Simulation summary

1. AgIn3As2S2 (space group P-4m2): r2SCAN+rVV10 bulk modulus B0 61 GPa
2. MnFe3Ga (space group P21/m), (10-3) slab: r²SCAN electron work function 4.44 eV
3. Cs2AgVTeS3 (space group Cc): r²SCAN density ρ 3.94 g/cm³, E_hull (compound itself excluded from the hull) 34 meV per atom, atomisation energy per atom 3.58 eV per atom
4. Tc3As (space group C2/m): GGA-PBEsol ΔHf -0.10 eV per atom
5. SrPd2Bi2 (space group P4/nmm), (102) slab: r²SCAN specific surface energy 0.69 J m-2
6. GeO (space group P212121): HSE06 mean atomic volume 15.8 Å³/atom
7. LiTa6Nb12C15S6 (space group P-31m): r²SCAN bulk modulus B0 129 GPa
8. Cs3BiO (space group Cm), (20-1) slab: r2SCAN+rVV10 (remark: may be polar) specific surface energy 0.22 J m-2